[PBEsol+DMFT] Fe₂Ge (space group No. 189): largest lasting moment of a d shell in the paramagnet = 1.941 μB, largest instantaneous moment of a d shell = 2.369 μB
[PBEsol+DMFT] FePb (space group P6/mmm): largest lasting moment of a d shell in the paramagnet = 1.806 μB, largest instantaneous moment of a d shell = 2.317 μB, mass enhancement of the quasiparticles = 4.680
[PBEsol+DMFT] Zn₃V₂O₈ (space group No. 64), substitutional Cu impurity at the vanadium site, 1 out of 4: largest lasting moment of a d shell in the paramagnet = 0.048 μB, largest instantaneous moment of a d shell = 0.792 μB
[PBEsol+DMFT] CrSnO₂ (space group No. 194), neutral Sn vacancy defect, cell size N_atoms = 32: largest lasting moment of a d shell in the paramagnet = 2.942 μB, largest instantaneous moment of a d shell = 3.083 μB
[PBEsol+DMFT] Ba2MnS3 (space group Pnma), Al substituting for Mn, 25% Al (remark: not the ground state): largest lasting moment of a d shell in the paramagnet = 4.736 μB, largest instantaneous moment of a d shell = 4.765 μB
[PBEsol+DMFT] Y₂ZnMnO₆ (space group No. 12), substitutional Sb impurity at the Mn site, 1 out of 4: largest lasting moment of a d shell in the paramagnet = 3.862 μB, largest instantaneous moment of a d shell = 3.954 μB
[PBEsol+DMFT] MnPt₃ (space group No. 194): largest lasting moment of a d shell in the paramagnet = 3.881 μB, largest instantaneous moment of a d shell = 3.999 μB
[PBEsol+DMFT] Pb₂VO₄ (space group No. 139): largest lasting moment of a d shell in the paramagnet = 0.713 μB, largest instantaneous moment of a d shell = 1.593 μB, mass enhancement of the quasiparticles = 2.122
[PBEsol+DMFT] (001)-oriented Ti₅MnPt₆ surface (space group No. 71), slab thickness = 5.9 Å: largest lasting moment of a d shell in the paramagnet = 3.255 μB, largest instantaneous moment of a d shell = 3.494 μB
[PBEsol+DMFT] cinnabar CdTe (space group No. 152), substitutional Ru impurity at the Cd site, 1 out of 12: largest lasting moment of a d shell in the paramagnet = 1.672 μB, largest instantaneous moment of a d shell = 2.009 μB
[PBEsol+DMFT] quadruple perovskite CaMn₃V₄O₁₂: largest lasting moment of a d shell in the paramagnet = 3.958 μB, largest instantaneous moment of a d shell = 4.027 μB
[PBEsol+DMFT] Ta₂W₉Mo (space group No. 164): largest lasting moment of a d shell in the paramagnet = 0.000 μB, largest instantaneous moment of a d shell = 1.710 μB, mass enhancement of the quasiparticles = 1.006
[PBEsol+DMFT] Ca₄Co₃NiO₄ (space group No. 69): largest lasting moment of a d shell in the paramagnet = 1.148 μB, largest instantaneous moment of a d shell = 1.469 μB
[PBEsol+DMFT] KMnF3 (space group I4/mcm): largest lasting moment of a d shell in the paramagnet = 4.910 μB, largest instantaneous moment of a d shell = 4.919 μB
[PBEsol+DMFT] CaMnIrGe2 (space group I-4m2), (100) surface, 8.0 Å film: largest lasting moment of a d shell in the paramagnet = 3.488 μB, largest instantaneous moment of a d shell = 3.630 μB
[PBEsol+DMFT] Sc3Pd2 (space group P4/mbm), (100) surface, 10.9 Å film: largest lasting moment of a d shell in the paramagnet = 0.007 μB, largest instantaneous moment of a d shell = 0.714 μB, mass enhancement of the quasiparticles = 1.000